* TiO₂ in its anatase form, (101) film, +2% epitaxial strain, C2/m structure: DFT-PBEsol (remark: not checked against measurements) E(strained) − E(stress-free) 23.1 meV per formula unit, ½(σ_11 + σ_22) in the film plane (positive when tensile) 5.3 GPa